r²SCAN+rVV10 run on atomic F adsorbed on fluorinated bixbyite In2O3(111), with 10.1 F per nm², coverage of 0.56 × 10¹⁴ cm⁻² (remark: the gap nearly closes, so it's sensitive to the cell and method; one of several forms of this termination; a bond of the surface opens) finished: shortest bond from adsorbate F to surface In = 2.07 Å